First-principles data

At the transition-state theory on optB88-vdW//r2SCAN+rVV10 level, the reaction butanal → C4H7O* + H* (by C-H scission) on OH-terminated a-WO3 (4.1 OH/nm²) as a model for tungsten native oxide (cell footprint 1.46 nm², gas pressure set to 10 Pa) (remark: r2SCAN+rVV10 missed its lab check on sticking probabilities; a higher saddle may lie on the way; an unconfirmed saddle; its electronic state is in doubt; one patch of a glass that a learned potential made; the product can fall back, so it assumes a further step that takes 1 s; with estimated vibrations) shows a log10 of the site-normalised net rate (s⁻¹) at 150 °C, parallel reactions not considered of -16.6, a log10 of the site-normalised net rate (s⁻¹) at 250 °C, parallel reactions not considered of -14.0, a log10 of the site-normalised net rate (s⁻¹) at 350 °C, parallel reactions not considered of -13.9 and a log10 of the site-normalised net rate (s⁻¹) at 450 °C, parallel reactions not considered of -13.9. According to transition-state theory on r2SCAN+rVV10, the reaction [C2H3O2]* + CoCp2 → C5H5* + [C2H3O2]Co(C5H5) (CoCp2 = bis(cyclopentadienyl)cobalt) at a full inhibitor layer of acetic acid (bound by AcOH + OH* → C2H3O2* + H2O; 3.4 per nm²) on amorphous SiO2 with 4.1 OH per nm² (1.45 nm² cell, gas at 10 Pa) (remark: not checked against measurements; a higher saddle may lie on the way; from a constrained structure, not a true saddle; one patch of a glass that a learned potential made; the slab has a lower form; with estimated vibrations) has a log10 of the site-normalised net rate (s⁻¹) at 150 °C, parallel reactions not considered of -13.0, a log10 of the site-normalised net rate (s⁻¹) at 250 °C, parallel reactions not considered of -10.8 and a log10 of the site-normalised net rate (s⁻¹) at 350 °C, parallel reactions not considered of -9.2.